Computed values

CeTh₂O₆ (space group I4/mmm, No. 139); DFT (r2SCAN); cell volume per atom 14.2 Å^3/atom
gahnite (ZnAl₂O₄); r²SCAN+rVV10; enthalpy of formation -2.95 eV atom⁻¹; vs experiment: formation enthalpy = -2067 kJ/mol (cubic)
CsRb₂BN₂ (space group P4₂/mnm, No. 136), (101) facet, a different cut; r²SCAN+rVV10 (remark: may be polar); surface energy σ 0.38 J/m2
bis(dimethylamido)germanium(IV) dihydride (140 °C); PBE-D3; oxide-surface transition-state energy -0.11 eV; reaction energy on oxide -0.44 eV; log₁₀(selectivity for oxide) 6.31; base-10 logarithm of the exposure in Pa·s needed to coat the hole 1.83